Calculated properties

At the the relaxation of a second structure type (r2SCAN) level, CaGeN2 in I-42d shows a calculated Kohn–Sham gap of the α-NaFeO2-type polymorph of 2.28 eV.